Computed values

When Nb3Si2 (niobium silicide) (P4/mbm) is calculated with TPSS, the DOS within ~0.4 eV of EF is 0.590 states/eV per atom.